When water-induced Si–O bond rupture facilitated by aqueous HF in the organosilicate low-k model compound Si(OSiH3)2(CH3)-OSiH3 (3 additional explicit water molecules, 1 M etchant, direct pathway without adduct formation) is calculated with LC-ωPBE-D3(BJ)/SMD//B3LYP-D4 (remark: this method missed its lab check; the change with temperature is unreliable), the log10 of the Eyring rate per bond in s⁻¹ (80 °C, 1 mol/L of etchant) is -3.8.
When Ge-H oxidation of GeH3-H by CH3COOOH(aq) (extra explicit H2O: 3, etchant: 1 mol/L, mechanism: one-step oxidation) is calculated with ωB97M-V/C-PCM//B3LYP-D4 (remark: this method missed its lab check; the change with temperature is unreliable; B3LYP-D4 and ωB97M-V disagree, so the saddle may be misplaced; probably too high, as this functional overestimates saddles with a long O-O bond; ωB97M-V's barriers for Ge and SiGe are far above those from measured etch rates), the log10 of the Eyring rate per bond in s⁻¹ (80 °C, 1 mol/L of etchant) is -9.9.
We ran r2SCAN-D4/SMD//B3LYP-D4 on the aqueous cleavage of the Zn-O bond of Zn(OH)(H2O)2-OGa(OH)2(H2O) (a cluster model of an oxide of In, Ga, Zn or Sn, such as IGZO or ITO) by HCl (3 further explicit waters, etchant at 1 mol/L, its parts already together, a path on which the metal first binds the new group) (remark: this method missed its lab check; the change with temperature is unreliable; the metal has fewer neighbors than in many solids, so may react far more easily than its film; the metal may hold too few waters; ωB97M-V's barriers on metals are below measured ones; forms with a further bridge, which can be much lower, were left out) and found that its log10 of the Eyring rate per bond in s⁻¹ (80 °C, 1 mol/L of preassociated etchant) is 9.6.
When the aqueous cleavage of the Zn-O bond of Zn(OH)(H2O)2-OZn(OH)(H2O)2 (a cluster model of an oxide of In, Ga, Zn or Sn, such as IGZO or ITO) by HF (3 further explicit waters, etchant at 1 mol/L, a path on which the metal first binds the new group) is calculated with PBE0-D3(BJ)/SMD//B3LYP-D4 (remark: this method missed its lab check; the change with temperature is unreliable; the metal has fewer neighbors than in many solids, so may react far more easily than its film; the metal may hold too few waters; ωB97M-V's barriers on metals are below measured ones; forms with a further bridge, which can be much lower, were left out), the log10 of the Eyring rate per bond in s⁻¹ (80 °C, 1 mol/L of etchant) is 6.4.